crystal	symmetry	case	method	harmonic wavenumber [cm-1]	harmonic wavenumber (D in place of the defect's H) [cm-1]
hafnium(IV) oxide	Pca2_1	H-Sr pair (H_i–Sr_Hf), charge -3, C1 symmetry, local vibrational mode: the 3rd highest of 3	r²SCAN	1147	852